Relaxed structures from a DFT study of Sc(Me-amd)3 adsorbed on Al/Sc-terminated Al3Sc(111) precovered with 2.5 CH3CH(CH2)CH3 per nm²

They can include metastable forms and reference structures, such as a clean host or a free molecule. Learned potentials proposed many of the starting structures, and made any amorphous part.

A slab (Al84C32H72N6Sc29), relaxed in rev-vdW-DF2 with the first 56 atoms held:
223
Lattice="15.3199 0 0 -7.66 13.2674 0 0 0 30" pbc="T T F"
Sc 0 0 6
Al 7.66 0 6
Al 2.736 0.948 6
Al 10.396 0.948 6
Sc 5.471 1.895 6
Al 13.131 1.895 6
Al 0.547 2.843 6
Al 8.207 2.843 6
Al 3.283 3.791 6
Sc 10.943 3.791 6
Al -1.641 4.738 6
Al 6.019 4.738 6
Sc 1.094 5.686 6
Al 8.754 5.686 6
Al -3.83 6.634 6
Al 3.83 6.634 6
Al -1.094 7.581 6
Sc 6.566 7.581 6
Al 1.641 8.529 6
Al 9.301 8.529 6
Sc -3.283 9.477 6
Al 4.377 9.477 6
Al -0.547 10.424 6
Al 7.113 10.424 6
Al -5.471 11.372 6
Sc 2.189 11.372 6
Al -2.736 12.32 6
Al 4.924 12.32 6
Al 6.019 0.316 8.364
Al 13.678 0.316 8.364
Al 1.094 1.264 8.364
Sc 8.754 1.264 8.364
Al 3.83 2.211 8.364
Al 11.49 2.211 8.364
Sc -1.094 3.159 8.364
Al 6.566 3.159 8.364
Al 1.641 4.107 8.364
Al 9.301 4.107 8.364
Sc 4.377 5.054 8.364
Al 12.037 5.054 8.364
Al -0.547 6.002 8.364
Al 7.113 6.002 8.364
Al 2.189 6.95 8.364
Sc 9.848 6.95 8.364
Al -2.736 7.897 8.364
Al 4.924 7.897 8.364
Sc 0 8.845 8.364
Al 7.66 8.845 8.364
Al -4.924 9.793 8.364
Al 2.736 9.793 8.364
Al -2.189 10.74 8.364
Sc 5.471 10.74 8.364
Al 0.547 11.688 8.364
Al 8.207 11.688 8.364
Sc -4.377 12.636 8.364
Al 3.283 12.636 8.364
Sc 12.052 0.667 10.719
Al 7.149 1.551 10.74
Al 9.842 2.516 10.715
Al 10.392 5.353 10.746
Sc -2.187 6.337 10.665
Al 5.448 6.298 10.73
Al 8.218 7.242 10.736
Sc 3.304 8.219 10.742
Al 6.016 9.189 10.74
Al -3.819 11.057 10.738
Al 1.631 12.937 10.742
Al -6.025 12.962 10.734
Al 4.383 0.612 10.765
Al -0.539 1.578 10.751
Sc 2.173 2.507 10.758
Al 4.898 3.518 10.797
Al 12.66 3.47 10.794
Sc 7.638 4.414 10.778
Al 0.001 4.45 10.773
Al 2.725 5.364 10.792
Al 0.545 7.29 10.795
Al -4.434 8.169 10.805
Al -1.638 9.143 10.774
Al 1.095 10.097 10.773
Sc 8.741 10.101 10.821
Al 3.857 11.076 10.772
Sc -1.088 11.971 10.78
Al 6.552 11.994 10.839
Al -5.386 11.539 12.934
Al 10.3 0.876 12.987
Sc 6.594 7.579 13.014
Sc 5.524 1.982 13.091
Al 8.315 2.759 13.068
Al 0.426 2.928 13.079
Sc 10.993 3.696 13.084
Al 3.248 3.829 13.127
Al -1.623 4.789 13.093
Al 11.494 6.479 13.071
Al 3.93 6.581 13.149
Al 1.666 8.576 13.058
Sc -3.378 9.438 13.131
Al 4.91 12.346 13.092
Sc 0.04 0.015 13.198
Al 7.646 0.075 13.165
Al 8.793 5.726 13.198
Al -1.159 7.604 13.18
Al 4.478 9.526 13.159
Sc 2.162 11.352 13.245
Al -2.77 12.376 13.183
Sc 1.093 5.775 13.323
Al 9.282 8.467 13.338
Al 2.808 1.002 13.406
Al 13.159 1.891 13.428
Al 6.056 4.786 13.399
Al -0.609 10.389 13.463
Al 7.146 10.393 13.496
H 10.863 2.741 15.003
C -4.751 9.01 15.012
H -4.421 10.084 14.972
C 11.938 2.423 15.123
H -3.833 8.374 15.104
H 5.687 2.53 15.182
C 5.964 3.614 15.168
H 7.166 12.556 15.244
H 0.816 0.814 15.344
C 1.908 1.037 15.287
C 7.3 11.447 15.313
H 11.788 1.389 15.494
H 1.946 2.117 15.535
H 8.074 4.063 15.522
N -0.484 10.549 15.508
N 1.639 11.482 15.471
H 5.078 4.089 15.625
N 1.193 6.106 15.626
H 3.626 12.103 15.63
H 5.31 10.73 15.749
H 8.305 11.312 15.749
H 4.675 0.641 15.837
H 12.881 4.22 15.834
H -0.414 4.784 15.822
Sc 0.478 8.344 15.761
H -2.375 9.717 15.785
H 8.767 7.008 15.908
N 2.581 7.833 16.03
H 4.666 8.143 16.031
H -2.338 11.481 16.045
H 7.733 1.676 16.114
C 7.179 3.782 16.119
H -2.612 6.503 16.128
C 0.476 11.354 16.076
H -4.979 12.453 16.088
H 1.147 4.03 16.181
C 2.343 6.553 16.216
H 8.855 9.445 16.182
C -1.782 10.538 16.198
C 2.686 12.211 16.188
H 10.132 0.025 16.258
H -0.862 2.261 16.279
C 12.515 3.273 16.273
C 0.562 4.96 16.289
C 9.79 8.89 16.33
C 6.214 10.999 16.329
C 2.599 0.244 16.412
H 3.67 9.55 16.444
H 6.845 8.903 16.494
H 6.664 5.846 16.607
C 3.759 8.463 16.574
C 4.006 0.76 16.706
H 3.159 4.627 16.726
C 9.414 7.452 16.681
H 5.493 13.014 16.747
C 7.52 2.477 16.842
H 10.605 4.206 16.797
H 10.304 6.811 16.77
H 3.977 1.834 16.965
C 13.674 2.579 16.985
C 6.931 4.909 17.123
C 3.185 5.665 17.085
H 4.225 6.009 17.104
C -2.214 6.682 17.139
N -1.127 7.627 17.061
C 6.632 9.772 17.137
H 2.847 11.812 17.205
H -0.786 12.677 17.179
C 11.406 3.618 17.277
H -1.676 10.344 17.275
H -4.573 10.618 17.284
C 0.133 12.093 17.343
C 5.822 12.119 17.295
H 0.403 5.146 17.368
H 13.316 1.686 17.519
H 6.676 2.15 17.474
H 8.405 2.599 17.488
H -1.903 5.704 17.55
C -4.788 9.559 17.498
H -6.91 13.198 17.53
H 4.454 0.222 17.56
H 8.872 7.421 17.64
H 3.898 8.248 17.648
C 1.771 0.292 17.702
H 10.954 2.695 17.677
H -1.184 3.244 17.734
H 7.826 5.102 17.734
H -3.831 9.056 17.704
H 7.532 9.992 17.734
H 0.921 12.784 17.651
H 6.106 4.64 17.805
H -3.046 7.045 17.77
H 5.839 9.487 17.845
N 0.543 8.828 17.946
H 6.67 12.405 17.936
H 5.003 11.801 17.962
H 1.702 1.331 18.069
H 11.793 4.198 18.131
H 2.804 5.673 18.122
C -0.474 7.99 18.169
H -0.067 11.391 18.165
H -5.397 9.516 18.416
H -5.434 12.947 18.499
H 2.186 9.927 18.6
C 1.454 9.213 19.001
H 2.027 8.361 19.418
C -0.859 7.462 19.527
H -0.735 6.367 19.555
H -1.924 7.661 19.722
H 0.946 9.713 19.847
H -0.263 7.9 20.333

A slab (Al84C32H72N6Sc29), relaxed in rev-vdW-DF2 with the first 56 atoms held:
223
Lattice="15.3199 0 0 -7.66 13.2674 0 0 0 30" pbc="T T F"
Sc 0 0 6
Al 7.66 0 6
Al 2.736 0.948 6
Al 10.396 0.948 6
Sc 5.471 1.895 6
Al 13.131 1.895 6
Al 0.547 2.843 6
Al 8.207 2.843 6
Al 3.283 3.791 6
Sc 10.943 3.791 6
Al -1.641 4.738 6
Al 6.019 4.738 6
Sc 1.094 5.686 6
Al 8.754 5.686 6
Al -3.83 6.634 6
Al 3.83 6.634 6
Al -1.094 7.581 6
Sc 6.566 7.581 6
Al 1.641 8.529 6
Al 9.301 8.529 6
Sc -3.283 9.477 6
Al 4.377 9.477 6
Al -0.547 10.424 6
Al 7.113 10.424 6
Al -5.471 11.372 6
Sc 2.189 11.372 6
Al -2.736 12.32 6
Al 4.924 12.32 6
Al 6.019 0.316 8.364
Al 13.678 0.316 8.364
Al 1.094 1.264 8.364
Sc 8.754 1.264 8.364
Al 3.83 2.211 8.364
Al 11.49 2.211 8.364
Sc -1.094 3.159 8.364
Al 6.566 3.159 8.364
Al 1.641 4.107 8.364
Al 9.301 4.107 8.364
Sc 4.377 5.054 8.364
Al 12.037 5.054 8.364
Al -0.547 6.002 8.364
Al 7.113 6.002 8.364
Al 2.189 6.95 8.364
Sc 9.848 6.95 8.364
Al -2.736 7.897 8.364
Al 4.924 7.897 8.364
Sc 0 8.845 8.364
Al 7.66 8.845 8.364
Al -4.924 9.793 8.364
Al 2.736 9.793 8.364
Al -2.189 10.74 8.364
Sc 5.471 10.74 8.364
Al 0.547 11.688 8.364
Al 8.207 11.688 8.364
Sc -4.377 12.636 8.364
Al 3.283 12.636 8.364
Al 4.362 0.609 10.739
Sc 2.194 2.53 10.666
Al 9.819 2.509 10.713
Al 4.92 3.485 10.731
Al 12.634 3.461 10.721
Al 0.016 4.429 10.747
Sc 7.665 4.465 10.734
Al 10.417 5.382 10.674
Al 5.443 6.316 10.747
Sc 8.771 10.103 10.75
Al -3.815 11.074 10.723
Sc 12.057 0.672 10.786
Al -0.536 1.578 10.752
Al 7.171 1.576 10.796
Al 2.778 5.369 10.795
Sc -2.166 6.282 10.767
Al 0.553 7.246 10.766
Al 8.252 7.249 10.797
Al -4.386 8.19 10.768
Sc 3.302 8.241 10.751
Al -1.629 9.134 10.756
Al 6.057 9.168 10.758
Al 1.079 10.1 10.821
Sc -1.06 12.017 10.834
Al 6.575 12.013 10.821
Al 1.691 12.941 10.764
Al -6.004 12.96 10.757
Al 3.897 11.056 10.866
Sc 10.913 3.785 12.921
Al 0.534 2.865 12.958
Al 1.558 8.409 13.035
Al 2.775 0.971 13.146
Sc 5.482 1.861 13.058
Al 8.246 2.914 13.09
Al 5.884 4.655 13.078
Al 11.4 6.571 13.063
Sc 6.591 7.498 13.091
Sc -3.373 9.476 13.082
Al -5.481 11.502 13.053
Al -2.873 12.258 13.105
Al 10.314 0.937 13.2
Al 3.288 3.764 13.179
Al 3.855 6.59 13.197
Al -1.138 7.651 13.16
Al 7.048 10.392 13.209
Sc 2.171 11.314 13.22
Al 4.978 12.336 13.155
Sc 0.002 0.104 13.293
Al 7.685 0.127 13.337
Sc 1.059 5.623 13.254
Al 8.784 5.666 13.328
Al 9.273 8.622 13.283
Al -0.611 10.403 13.348
Al -1.744 4.735 13.436
Al 4.425 9.399 13.377
Al 13.046 1.966 13.506
C 6.644 0.712 15.144
H 5.717 1.349 15.101
C 7.823 6.257 15.126
H 6.877 6.857 15.133
C -5.06 8.952 15.148
H -3.966 9.187 15.17
C 3.618 9.985 15.215
C 0.206 10.714 15.24
H 3.18 11.016 15.221
H 1.298 10.864 15.339
H 9.097 10.737 15.449
H 2.804 9.287 15.483
H -1.447 13.036 15.531
N -0.164 0.681 15.614
N 13.123 1.724 15.619
Sc -0.174 3.113 15.645
H 7.142 4.243 15.606
H 11.669 4.704 15.619
N -1.593 5.039 15.555
N 0.662 5.41 15.592
H 8.563 6.931 15.584
H 10.248 7.943 15.602
H -0.214 11.667 15.581
H 11.247 2.651 15.67
H 8.026 2.224 15.826
H 3.402 2.516 15.76
H 2.742 5.436 15.823
H -0.182 8.647 15.795
H -2.295 10.064 15.828
H -5.9 13.138 15.767
H 9.588 4.296 15.985
H 5.334 7.985 15.98
H 5.561 10.492 16.033
H 9.207 0.01 16.107
C 7.58 5.11 16.14
C 9.547 9.952 16.089
C 13.984 0.878 16.229
C -2.89 5.23 16.205
C -0.527 5.619 16.161
H -3.186 6.294 16.213
H 7.652 8.879 16.183
C 7.49 1.361 16.265
C 11.843 1.968 16.29
C 1.858 5.859 16.32
H 1.951 6.958 16.287
C -0.216 9.646 16.276
H 11.257 1.04 16.375
C 4.628 10.005 16.384
C -6.83 13.172 16.354
H -4.074 11.257 16.524
H 8.141 12.141 16.511
C -1.644 9.939 16.707
C 3.073 2.593 16.808
N 1.652 2.832 16.846
C 8.904 4.669 16.764
H 5.6 5.755 16.795
C 4.955 8.582 16.823
C 8.536 0.428 16.874
C 8.403 9.302 16.862
H 5.869 2.632 16.992
C -4.818 10.648 17.06
H 12.412 4.846 17.239
C 6.587 5.532 17.229
H -1.423 7.226 17.218
H 4.046 8.077 17.195
H 1.065 0.349 17.336
H 3.361 1.65 17.313
H 11.964 2.416 17.29
H 3.655 3.411 17.277
H 9.394 5.519 17.272
H -2.071 9.149 17.344
H 1.674 9.196 17.283
H -1.687 10.883 17.278
H 3.75 11.797 17.301
C 6.567 1.875 17.376
H 1.859 5.522 17.371
C -0.722 6.404 17.423
H 6.123 12.397 17.411
H 0.395 12.857 17.402
C 13.704 0.218 17.544
H 8.757 3.868 17.505
H 8.777 8.493 17.516
C 0.688 9.621 17.513
H 7.896 10.04 17.506
H 9.148 0.976 17.611
H 5.704 8.566 17.629
C 4.09 10.79 17.59
H -4.281 9.909 17.676
H -5.369 11.311 17.748
H 5.972 1.041 17.789
H 6.942 6.435 17.751
H 0.212 6.829 17.796
H 12.717 0.451 17.949
N -0.3 3.161 17.896
H 0.842 10.64 17.903
C 1.023 2.955 18.009
H 6.458 4.736 17.979
H 3.236 10.269 18.043
H 7.138 2.323 18.205
H -1.173 5.786 18.209
H 14.467 0.507 18.279
H 0.24 9.023 18.324
H 4.86 10.892 18.373
H 13.147 3.44 18.776
C -1.127 3.281 19.075
C 1.76 2.863 19.322
H 2.584 3.593 19.344
H 2.225 1.87 19.425
H -1.115 2.375 19.712
H -0.845 4.133 19.724
H 1.111 3.037 20.186

A slab (Al84C32H72N6Sc29), relaxed in rev-vdW-DF2 with the first 56 atoms held:
223
Lattice="15.3199 0 0 -7.66 13.2674 0 0 0 30" pbc="T T F"
Sc 0 0 6
Al 7.66 0 6
Al 2.736 0.948 6
Al 10.396 0.948 6
Sc 5.471 1.895 6
Al 13.131 1.895 6
Al 0.547 2.843 6
Al 8.207 2.843 6
Al 3.283 3.791 6
Sc 10.943 3.791 6
Al -1.641 4.738 6
Al 6.019 4.738 6
Sc 1.094 5.686 6
Al 8.754 5.686 6
Al -3.83 6.634 6
Al 3.83 6.634 6
Al -1.094 7.581 6
Sc 6.566 7.581 6
Al 1.641 8.529 6
Al 9.301 8.529 6
Sc -3.283 9.477 6
Al 4.377 9.477 6
Al -0.547 10.424 6
Al 7.113 10.424 6
Al -5.471 11.372 6
Sc 2.189 11.372 6
Al -2.736 12.32 6
Al 4.924 12.32 6
Al 6.019 0.316 8.364
Al 13.678 0.316 8.364
Al 1.094 1.264 8.364
Sc 8.754 1.264 8.364
Al 3.83 2.211 8.364
Al 11.49 2.211 8.364
Sc -1.094 3.159 8.364
Al 6.566 3.159 8.364
Al 1.641 4.107 8.364
Al 9.301 4.107 8.364
Sc 4.377 5.054 8.364
Al 12.037 5.054 8.364
Al -0.547 6.002 8.364
Al 7.113 6.002 8.364
Al 2.189 6.95 8.364
Sc 9.848 6.95 8.364
Al -2.736 7.897 8.364
Al 4.924 7.897 8.364
Sc 0 8.845 8.364
Al 7.66 8.845 8.364
Al -4.924 9.793 8.364
Al 2.736 9.793 8.364
Al -2.189 10.74 8.364
Sc 5.471 10.74 8.364
Al 0.547 11.688 8.364
Al 8.207 11.688 8.364
Sc -4.377 12.636 8.364
Al 3.283 12.636 8.364
Sc -2.182 6.313 10.641
Al 4.381 0.642 10.713
Sc 7.686 4.415 10.661
Al 2.717 5.38 10.69
Al 1.06 10.105 10.714
Sc 8.743 10.075 10.737
Al 3.82 11.046 10.709
Al -6.048 12.946 10.724
Al 1.626 12.998 10.743
Sc 12.053 0.603 10.783
Al -0.539 1.607 10.795
Al 7.133 1.577 10.771
Al 9.858 2.508 10.811
Sc 2.22 2.552 10.753
Al 4.917 3.54 10.79
Al 12.606 3.463 10.807
Al -0.009 4.419 10.775
Al 10.4 5.352 10.778
Al 5.482 6.312 10.786
Al 8.199 7.238 10.78
Al 0.521 7.337 10.806
Al -4.414 8.19 10.831
Sc 3.271 8.193 10.829
Al -1.68 9.155 10.759
Al 6.013 9.179 10.786
Al -3.852 11.093 10.808
Sc -1.118 11.994 10.777
Al 6.557 11.98 10.806
Al 2.755 0.824 12.965
Al 11.504 6.569 13.024
Al -5.55 11.445 13.025
Sc 2.155 11.403 13
Sc 5.419 1.936 13.069
Al 13.199 2.03 13.134
Al 6.124 4.711 13.113
Sc 1.13 5.777 13.077
Al -1.221 7.609 13.122
Al 4.352 9.708 13.094
Al -0.469 10.32 13.108
Al 7.643 0.066 13.194
Al 10.292 0.946 13.219
Al 8.157 2.845 13.166
Al 0.567 2.95 13.162
Al -1.592 4.801 13.206
Al 8.747 5.726 13.17
Al 3.97 6.482 13.177
Sc 6.499 7.601 13.208
Sc -3.338 9.525 13.206
Al 7.054 10.452 13.173
Sc -0.039 0.072 13.29
Sc 10.937 3.78 13.318
Al 3.275 3.813 13.409
Al 9.239 8.543 13.392
Al 1.669 8.572 13.385
Al -2.696 12.375 13.359
Al 4.848 12.414 13.568
C 4.813 7.37 15.04
H 4.721 1.953 15.12
C 3.921 2.743 15.141
H 0.787 6.426 15.095
C 1.364 7.388 15.151
H 10.532 7.405 15.231
H 7.022 7.83 15.25
H 4.117 8.212 15.199
C 10.319 8.486 15.206
H -3.976 8.93 15.288
C -3.048 11.654 15.278
H 3.027 2.16 15.436
H -4.09 11.998 15.393
H 1.484 0.746 15.517
H 4.317 6.489 15.49
H -3.075 10.56 15.479
N 7.225 13.181 15.513
H 2.334 7.117 15.592
N 4.963 12.679 15.597
N 10.939 3.634 15.699
H -0.121 8.889 15.674
H 2.955 12.115 15.754
Sc 12.054 1.726 15.875
H 0.078 3.253 15.939
H 4.965 4.458 15.896
C 6.083 7.641 15.87
H 8.466 10.537 15.851
H -0.32 11.29 15.902
H 7.816 1.119 15.959
H 12.312 5.201 15.955
H 5.788 9.786 16.032
H 5.828 0.001 16.073
H 2.444 4.852 16.095
H 10.624 5.707 16.12
C 0.773 0.313 16.238
N 9.83 1.722 16.153
C 9.808 3.035 16.209
H 6.622 5.559 16.19
C 0.604 8.239 16.2
H 2.141 9.774 16.243
C 6.195 12.77 16.222
C 4.287 3.688 16.303
C 11.33 4.891 16.342
C 3.879 12.013 16.347
C -2.201 12.281 16.411
H 7.732 3.437 16.521
C 9.608 8.806 16.536
H 4.066 10.939 16.487
C 8.692 0.961 16.617
H 8.769 4.879 16.594
H -0.967 6.795 16.626
H 8.718 8.155 16.574
H -5.298 10.921 16.629
H 1.267 13.158 16.588
H -0.839 4.582 16.658
C 5.917 8.918 16.697
C 9.153 10.251 16.666
H -6.38 12.734 16.723
C -0.508 3.541 16.825
C 6.453 6.47 16.778
C -0.997 11.416 16.763
C 8.707 3.818 16.854
C 3.048 4.371 16.88
H 0.545 1.083 16.993
H 5.902 2.405 17.036
N 13.707 2.623 16.986
C 1.591 9.132 16.95
H -1.333 10.411 17.075
C -0.2 7.37 17.171
H 7.371 6.687 17.348
H 5.028 8.826 17.344
H 6.793 9.1 17.336
H 3.703 12.474 17.334
C 5.029 2.953 17.424
H 2.409 3.622 17.378
H 11.399 4.786 17.443
H -3.928 13.147 17.441
H 5.641 6.281 17.5
H 2.33 8.517 17.493
H 8.395 1.227 17.649
H 3.317 5.135 17.628
H 8.641 10.418 17.629
H -0.42 11.849 17.596
H 0.169 3.54 17.698
H 0.455 6.657 17.702
H 10.819 7.377 17.684
C -4.814 8.431 17.726
H -3.9 9.049 17.728
H 1.081 9.778 17.681
C 6.296 12.422 17.684
C -3.056 12.512 17.664
H 4.364 2.217 17.905
H -0.715 7.989 17.925
H 5.887 11.417 17.861
H 8.746 3.719 17.954
H 7.331 12.437 18.035
N 12.002 1.723 18.109
C 13.012 2.598 18.128
H -3.428 11.553 18.064
H 5.379 3.653 18.202
H 5.704 13.13 18.285
H -2.472 13.005 18.459
H 9.986 8.596 18.685
H 10.34 0.822 18.978
H -1.83 4.531 18.953
C 11.062 1.619 19.203
C -1.983 3.496 19.294
H 10.479 2.546 19.375
H -1.041 3.173 19.766
H 12.551 3.485 20.056
H 11.552 1.355 20.157

A slab (Al84C32H72N6Sc29), relaxed in rev-vdW-DF2 with the first 56 atoms held:
223
Lattice="15.3199 0 0 -7.66 13.2674 0 0 0 30" pbc="T T F"
Sc 0 0 6
Al 7.66 0 6
Al 2.736 0.948 6
Al 10.396 0.948 6
Sc 5.471 1.895 6
Al 13.131 1.895 6
Al 0.547 2.843 6
Al 8.207 2.843 6
Al 3.283 3.791 6
Sc 10.943 3.791 6
Al -1.641 4.738 6
Al 6.019 4.738 6
Sc 1.094 5.686 6
Al 8.754 5.686 6
Al -3.83 6.634 6
Al 3.83 6.634 6
Al -1.094 7.581 6
Sc 6.566 7.581 6
Al 1.641 8.529 6
Al 9.301 8.529 6
Sc -3.283 9.477 6
Al 4.377 9.477 6
Al -0.547 10.424 6
Al 7.113 10.424 6
Al -5.471 11.372 6
Sc 2.189 11.372 6
Al -2.736 12.32 6
Al 4.924 12.32 6
Al 6.019 0.316 8.364
Al 13.678 0.316 8.364
Al 1.094 1.264 8.364
Sc 8.754 1.264 8.364
Al 3.83 2.211 8.364
Al 11.49 2.211 8.364
Sc -1.094 3.159 8.364
Al 6.566 3.159 8.364
Al 1.641 4.107 8.364
Al 9.301 4.107 8.364
Sc 4.377 5.054 8.364
Al 12.037 5.054 8.364
Al -0.547 6.002 8.364
Al 7.113 6.002 8.364
Al 2.189 6.95 8.364
Sc 9.848 6.95 8.364
Al -2.736 7.897 8.364
Al 4.924 7.897 8.364
Sc 0 8.845 8.364
Al 7.66 8.845 8.364
Al -4.924 9.793 8.364
Al 2.736 9.793 8.364
Al -2.189 10.74 8.364
Sc 5.471 10.74 8.364
Al 0.547 11.688 8.364
Al 8.207 11.688 8.364
Sc -4.377 12.636 8.364
Al 3.283 12.636 8.364
Sc 12.037 0.631 10.736
Al 7.065 1.597 10.704
Sc 2.182 2.533 10.67
Al 9.815 2.481 10.719
Al 12.616 3.447 10.717
Al 10.39 5.384 10.724
Al 5.456 6.289 10.725
Al 8.198 7.25 10.746
Sc 3.325 8.225 10.724
Al -3.821 11.049 10.732
Al 1.648 12.943 10.721
Al 4.336 0.59 10.844
Al -0.551 1.586 10.787
Al 4.9 3.487 10.768
Al 0.003 4.392 10.792
Sc 7.666 4.402 10.79
Al 2.752 5.359 10.755
Sc -2.151 6.279 10.799
Al 0.569 7.251 10.78
Al -4.402 8.146 10.793
Al -1.637 9.135 10.762
Al 6.026 9.228 10.796
Al 1.061 10.063 10.834
Sc 8.798 10.094 10.75
Al 3.829 11.075 10.766
Sc -1.103 11.991 10.825
Al 6.578 12.012 10.793
Al -6.023 12.975 10.771
Al 7.753 0.205 12.898
Sc 10.906 3.797 12.949
Al 3.798 6.527 13.042
Al 2.694 1.003 13.138
Al 13.049 1.93 13.134
Al 0.586 2.839 13.118
Al 5.925 4.821 13.096
Al 11.467 6.567 13.131
Sc 6.48 7.629 13.074
Al 1.665 8.453 13.093
Sc -3.358 9.463 13.082
Al 7.168 10.489 13.117
Al -5.418 11.525 13.057
Al 10.354 1.009 13.176
Sc 5.488 1.904 13.168
Al 3.304 3.782 13.179
Al 8.765 5.762 13.177
Al -1.094 7.7 13.182
Sc 2.098 11.359 13.175
Al 4.864 12.242 13.159
Sc 15.268 0.056 13.314
Sc 1.045 5.65 13.267
Al 4.336 9.499 13.327
Al 9.224 8.509 13.353
Al -0.598 10.402 13.406
Al -2.764 12.304 13.443
Al 8.248 2.924 13.522
Al -1.701 4.642 13.458
H 0.991 12.086 15.022
H 6.228 8.236 15.138
C 5.27 8.816 15.111
C -5.111 8.985 15.145
H -4.037 9.313 15.148
C 0.709 11.001 15.079
C 5.363 0.038 15.219
H 5.56 1.132 15.19
H 1.666 10.416 15.152
H 6.211 2.843 15.355
C 7.324 2.898 15.396
N -1.61 4.704 15.488
N 0.483 5.666 15.455
H 5.607 9.8 15.483
H -5.655 9.88 15.502
H -1.304 12.904 15.494
H 11.82 3.838 15.624
H 3.39 7.869 15.579
N 14.955 0.242 15.673
H 2.549 5.868 15.655
Sc -0.733 2.482 15.754
H 7.454 5.024 15.798
H 10.307 6.912 15.774
H -5.986 13.102 15.836
H 7.649 1.95 15.873
H 2.849 3.099 15.894
H 9.751 4.102 15.892
H -4.174 11.303 15.895
N 12.865 1.05 15.977
H 5.166 6.18 16.033
H 10.971 0.107 16.127
H 10.954 1.873 16.142
C -0.625 5.429 16.118
H 11.843 5.543 16.13
H 7.965 7.569 16.085
C 4.296 8.178 16.13
H -0.528 8.726 16.069
C 13.72 0.081 16.24
H 3.51 0.5 16.158
C 12.41 4.598 16.163
C 1.639 6.115 16.223
C 10.11 7.899 16.24
H 8.314 11.708 16.237
C 7.636 4.075 16.343
H -1.042 11.174 16.311
C -6.919 12.806 16.329
H 1.627 7.203 16.383
C -0.008 10.818 16.429
C -3.249 13.19 16.431
C 11.512 0.998 16.498
H 3.449 10.096 16.728
C 9.098 4.054 16.776
C 4.893 6.936 16.79
C 8.709 7.851 16.845
C -3.699 11.774 16.763
C 2.509 2.961 16.932
H -3.148 8.171 16.906
C -0.084 9.355 16.858
H 6.276 11.296 16.851
N 1.066 2.874 16.956
H 0.923 8.972 17.083
H -2.858 11.134 17.074
H 12.502 4.265 17.21
H 1.71 5.605 17.197
C 3.866 9.188 17.193
C 5.779 12.217 17.181
H 0.658 12.737 17.25
H 2.991 2.054 17.327
H 9.323 3.123 17.325
H 5.662 4.07 17.292
C -4.162 8.124 17.336
H 8.424 8.839 17.25
H 4.704 12.03 17.27
H 9.343 4.905 17.431
H 5.806 7.198 17.351
H -6.839 13.065 17.403
H 5.31 1.62 17.491
H 2.893 3.815 17.523
C -0.855 5.907 17.527
H 4.186 6.472 17.498
C 0.657 11.668 17.521
H 11.479 0.986 17.603
C 6.726 4.06 17.577
H -1.828 6.413 17.593
H -4.428 11.78 17.593
C 5.039 0.57 17.671
H 8.65 7.118 17.666
H 1.703 11.356 17.673
H -0.084 6.613 17.848
H -0.696 9.251 17.77
H 4.727 9.485 17.815
H 3.101 8.764 17.864
H -4.345 9.076 17.861
H 5.957 0.033 17.96
N -0.896 2.596 17.988
C 0.434 2.65 18.11
H -4.187 7.315 18.086
H 6.91 3.154 18.178
H 6.912 4.936 18.221
H -0.879 5.055 18.226
H 6.168 12.463 18.185
H 4.351 0.536 18.534
H 0.129 11.561 18.483
H 12.52 2.468 18.823
C 13.568 2.324 19.12
H 1.914 1.65 19.306
C 1.182 2.467 19.406
H 13.656 1.288 19.505
H 1.759 3.375 19.641
H -1.566 3.006 19.971
H 0.518 2.243 20.247
